{"compound": "ordered In₀.₂Ga₀.₈P", "space_group": "R3m, #160", "system": "+2% [0001] uniaxial strain, lateral dimensions fixed", "method": "GGA-PBEsol", "lowest optical phonon at the zone centre (negative if imaginary) [cm⁻¹]": 48.03}
{"compound": "MnCoNiZn", "space_group": "F-43m, #216", "method": "GGA-PBEsol", "remark": "without LO-TO splitting", "highest zone-center phonon [cm-1]": 271}
{"compound": "Hg₂Zn₄S₃Se₃", "space_group": "P3m1, #156", "system": "+1% uniaxial strain parallel to [0001]", "method": "PET-OMAD-S (machine-learned potential)", "remark": "without LO-TO splitting", "highest zone-center phonon [cm-1]": 322}
{"compound": "TiTaSb", "space_group": "I4/mmm, #139", "method": "HSE06", "lowest optical phonon at the zone centre (negative if imaginary) [cm⁻¹]": 98.69}
{"compound": "MgY₂SnN₄", "space_group": "I-42m, #121", "method": "HSE06", "formation energy [eV/atom]": -0.88}
{"compound": "YZrCu₂In₂", "space_group": "P-6m2, #187", "method": "r²SCAN", "volume [Å³/atom]": 20.4}
{"compound": "La3SnO", "space_group": "Pm-3m", "system": "-1.6% biaxial strain in the (001) plane", "method": "LDA", "density of states within about 0.2 eV of the Fermi level [states/eV per atom]": 0.894, "energy relative to the unstrained cell [meV/atom]": 6.670, "mean in-plane stress, positive in tension [GPa]": -2.735}
{"compound": "Hf3TiPd2", "space_group": "P4mm", "method": "MACE-MPA-0 (machine-learned potential)", "formation energy [eV/atom]": -0.50}
{"compound": "Cs₂NaTlF₆", "space_group": "Fm-3m, #225", "method": "GAM", "static dielectric constant": 8.2}
{"compound": "Nb₂Ga", "space_group": "P-62m, #189", "method": "LDA", "density of states within about 0.2 eV of the Fermi level [states/eV per atom]": 0.676}
{"compound": "hcp Al", "space_group": "P6₃/mmc, #194", "system": "+1.2% [1-100]/[0001] shear strain", "method": "r²SCAN", "density of states within about 0.2 eV of the Fermi level [states/eV per atom]": 0.385, "mean Fermi velocity [10⁵ m/s]": 15.24, "energy relative to the unstrained cell [meV/atom]": 0.488, "shear stress [GPa]": 0.559}
{"compound": "CoSnO₃", "space_group": "R-3, #148", "method": "r²SCAN", "magnetic moment [μB/atom]": 0.60}